First-principles data

Task: estimate the transition-state theory on rev-vdW-DF2//r2SCAN+rVV10 result for the reaction MoCl5 → MoCl4* + Cl* at a full inhibitor layer of butanethiol (bound by BuSH → C4H9S* + ½ H2; 5.6 per nm²), less one molecule per cell, on bare TiN(100) slab (1.78 nm² cell, gas at 10 Pa) (remark: not checked against measurements; from a constrained structure, not a true saddle; other bonds change too; the adsorbed precursor is ionized, so this holds only at about one per cell; the inhibitors move aside, over an unknown barrier; the reference layer relaxed to a lower form; the top may be a constrained point on the way into the layer; with estimated vibrations).
Answer: log10 of the rate constant from the adsorbed state in s⁻¹ at 400 °C 1.0

Task: estimate the transition-state theory on HSE06-D3(BJ)//r2SCAN+rVV10 result for the reaction BuPO3H2 → O2P(OH)Bu* + H* (by O-H scission, opening one of the surface's Si-O bonds; BuPO3H2 = butylphosphonic acid) on methylated amorphous SiO₂ with 2.8 Si-CH₃/nm² and 1.4 OH/nm² (model of SiOCH) (1.45 nm² cell, gas at 10 Pa) (remark: r2SCAN+rVV10 missed its lab check on sticking probabilities; a lower path may exist; one patch of a glass that a learned potential made; the slab may have a lower form; with estimated vibrations).
Answer: log10 of the rate constant from the adsorbed state in s⁻¹ at 250 °C -4.5

Task: estimate the transition-state theory on ωB97M-V//r2SCAN+rVV10 result for the reaction [C5H7O2]* + Hf(NMe2)4 → NMe2* + [C5H7O2]Hf(NMe2)3* (Hf(NMe2)4 = tetrakis(dimethylamido)hafnium) at a full inhibitor layer of acetylacetone (enol) (bound by Hacac + OH* → C5H7O2* + H2O; 3.0 per nm²) on m-ZrO₂(-111) hydroxylated with 4.5 bridging OH nm⁻² (1.33 nm² cell, gas at 10 Pa) (remark: not checked against measurements; from a constrained structure, not a true saddle; with estimated vibrations).
Answer: log10 of the rate constant from the adsorbed state in s⁻¹ at 250 °C -30.2

Task: estimate the transition-state theory on optB88-vdW//r2SCAN+rVV10 result for the reaction [C2H3O2]* + Mo(NtBu)2(NMe2)2 → NMe2* + [C2H3O2]Mo(NtBu)2(NMe2) (Mo(NtBu)2(NMe2)2 = bis(tert-butylimido)bis(dimethylamido)molybdenum) at a full inhibitor layer of acetic acid (bound by AcOH + NH2* → C2H3O2* + NH3; 4.3 per nm²) on amorphous Si₃N₄ film surface with NH₂ and NH site densities of 4.3 and 4.3 nm⁻², respectively (1.16 nm² cell, gas at 10 Pa) (remark: not checked against measurements; an unconfirmed saddle; crowded by its periodic images; its edge-sharing tetrahedra may be unusually reactive; one patch of a glass that a learned potential made; other bonds change too; the slab has a lower form; with estimated vibrations).
Answer: log10 of the rate constant from the adsorbed state in s⁻¹ at 250 °C -11.7

Task: estimate the transition-state theory on ωB97M-V//r2SCAN+rVV10 result for the reaction [C4H9S]* + HfCp2Cl2 → Cl* + [C4H9S]Hf(C5H5)2Cl (HfCp2Cl2 = dichlorobis(cyclopentadienyl)hafnium) at a full inhibitor layer of butanethiol (bound by BuSH + OH* → C4H9S* + H2O; 3.3 per nm²), less one molecule per cell, on a-HfO₂ with an OH site density of 6.7 sites/nm² (1.19 nm² cell, gas at 10 Pa) (remark: not checked against measurements; from a constrained structure, not a true saddle; one patch of a glass that a learned potential made; the constraint may raise the top; the products lie above the transition state; with estimated vibrations).
Answer: log10 of the rate constant from the adsorbed state in s⁻¹ at 250 °C 5.7

Task: estimate the transition-state theory on optB88-vdW//r2SCAN+rVV10 result for the reaction Hf(NMe2)4 → Hf(NMe2)3* + NMe2* (Hf(NMe2)4 = tetrakis(dimethylamido)hafnium) at a full inhibitor layer of 3-hexyne (bound by hexyne → C6H9* + ½ H2; 3.4 per nm²), less one molecule per cell, on bare W(110) (1.48 nm² cell, gas at 10 Pa) (remark: not checked against measurements; with estimated vibrations).
Answer: log10 of the rate constant from the adsorbed state in s⁻¹ at 250 °C -5.3

Q: What does transition-state theory on rev-vdW-DF2//r2SCAN+rVV10 give for the reaction [C4H10N]* + MoO2Cl2 → Cl* + [C4H10N]MoO2Cl* at a full inhibitor layer of butylamine (bound by BuNH2 + OH* → C4H10N* + H2O; 3.6 per nm²), less one molecule per cell, on a-Al₂O₃ with an OH site density of 7.2 sites/nm² (1.11 nm² cell, gas at 10 Pa) (remark: not checked against measurements; an unconfirmed saddle; one patch of a glass that a learned potential made; other bonds change too; the slab has a lower form; with estimated vibrations)?
A: The log10 of the rate constant from the adsorbed state in s⁻¹ at 400 °C is 3.8.

Task: estimate the transition-state theory on rev-vdW-DF2//r2SCAN+rVV10 result for the reaction HfCp(NMe2)3 → C11H22HfN3* + H* (by C-H scission; HfCp(NMe2)3 = (cyclopentadienyl)tris(dimethylamido)hafnium) at a full inhibitor layer of butylphosphonic acid (bound by BuPO3H2 → PC4H10O3* + ½ H2; 5.4 per nm²) on bare (111) face of copper (1.48 nm² cell, gas at 10 Pa) (remark: not checked against measurements; a surface atom is drawn up, over an unknown barrier; from a constrained structure, not a true saddle; the inhibitors move aside, over an unknown barrier; with estimated vibrations).
Answer: log10 of the rate constant from the adsorbed state in s⁻¹ at 250 °C -23.2

Task: estimate the transition-state theory on rev-vdW-DF2//r2SCAN+rVV10 result for the reaction [C2H5O]* + HfCp(NMe2)3 → NMe2* + [C2H5O]Hf(C5H5)(NMe2)2 (HfCp(NMe2)3 = (cyclopentadienyl)tris(dimethylamido)hafnium) at a full inhibitor layer of ethanol (bound by EtOH → C2H5O* + ½ H2; 5.7 per nm²) on bare (0001) face of ruthenium (1.57 nm² cell, gas at 10 Pa) (remark: not checked against measurements; a lower path may exist; an inhibitor lifts off the surface, over an unknown barrier; from a constrained structure, not a true saddle; with estimated vibrations).
Answer: log10 of the rate constant from the adsorbed state in s⁻¹ at 250 °C -7.5

Q: What does transition-state theory on rev-vdW-DF2//r2SCAN+rVV10 give for the reaction [C4H7O]* + Ru(tmm)(CO)3 → [C4H7O]Ru(tmm)(CO)2* + CO (Ru(tmm)(CO)3 = tricarbonyl(trimethylenemethane)ruthenium) at a full inhibitor layer of butanal (bound by butanal → C4H7O* + ½ H2; 5.9 per nm²), less one molecule per cell, on bare (110) face of molybdenum (1.54 nm² cell, gas at 10 Pa) (remark: not checked against measurements; from a constrained structure, not a true saddle; with estimated vibrations)?
A: The log10 of the rate constant from the adsorbed state in s⁻¹ at 250 °C is -15.8.

Task: estimate the transition-state theory on rev-vdW-DF2//r2SCAN+rVV10 result for the reaction MoO2Cl* + H2 → (MoO2Cl·H2)* (with its H-H bond parted) on amorphous MoO3 with 4.1 OH per nm² (a model of molybdenum's native oxide), carrying the product of O-H* + MoO2Cl2 → O-MoO2Cl* + HCl (1.46 nm² cell, gas at 10 Pa) (remark: not checked against measurements; a structure isn't fully relaxed; one patch of a glass that a learned potential made; the path was followed in a higher electronic state; the precursor's own reaction is doubtful; with estimated vibrations).
Answer: log10 of the rate constant from the adsorbed state in s⁻¹ at 250 °C -6.1

Task: estimate the transition-state theory on rev-vdW-DF2//r2SCAN+rVV10 result for the reaction Hf(NMe2)4 → HfC8H24N4(H2)* (in which the surface's O-H bond parts, with what it took from the surface in brackets; Hf(NMe2)4 = tetrakis(dimethylamido)hafnium) at a full inhibitor layer of trimethoxy(propyl)silane (bound by Si(nPr)(OMe)3 + H* → SiC5H13O2* + CH4O; 2.0 per nm²), less one molecule per cell, on a-WO₃ surface (4.1 OH nm⁻²) representing the native oxide of tungsten (1.46 nm² cell, gas at 10 Pa) (remark: not checked against measurements; from a constrained structure, not a true saddle; one patch of a glass that a learned potential made; with estimated vibrations).
Answer: log10 of the rate constant from the adsorbed state in s⁻¹ at 250 °C -29.8

Q: What does transition-state theory on rev-vdW-DF2//r2SCAN+rVV10 give for the reaction RuCpEt(CO)2 → Ru(C5H5)Et(CO)* + CO (RuCpEt(CO)2 = dicarbonyl(cyclopentadienyl)(ethyl)ruthenium) on a-TiO₂ with an OH site density of 4.1 sites/nm² (1.46 nm² cell, gas at 10 Pa) (remark: this method missed its lab check on sticking probabilities; one patch of a glass that a learned potential made; with estimated vibrations)?
A: The log10 of the rate constant from the adsorbed state in s⁻¹ at 250 °C is -6.8.

Task: estimate the transition-state theory on HSE06-D3(BJ)//r2SCAN+rVV10 result for the reaction O-[C4H12NSi]* + MoCl5 → O-MoCl4* + [C4H12NSi]Cl at a full inhibitor layer of bis(dimethylamino)dimethylsilane (bound by SiMe2(NMe2)2 + H* → SiC4H12N* + C2H7N; 1.4 per nm²) on Cu₂O(100) with a bridging OH density of 5.6 nm⁻², as a model of the native oxide on Cu (1.43 nm² cell, gas at 10 Pa) (remark: not checked against measurements; its electronic state is in doubt; with estimated vibrations).
Answer: log10 of the rate constant from the adsorbed state in s⁻¹ at 400 °C -4.2

Task: estimate the transition-state theory on HSE06-D3(BJ)//r2SCAN+rVV10 result for the reaction Mo(NMe2)4 → Mo(NMe2)3* + NMe2* (with further changes of bonds; Mo(NMe2)4 = tetrakis(dimethylamido)molybdenum) on native cobalt oxide, modelled as wurtzite CoO(0001) with 5.7 bridging OH/nm² (1.40 nm² cell, gas at 10 Pa) (remark: r2SCAN+rVV10 missed its lab check on sticking probabilities; an electron probably moves on adsorption; includes a rearrangement of the surface; with estimated vibrations).
Answer: log10 of the rate constant from the adsorbed state in s⁻¹ at 250 °C 5.0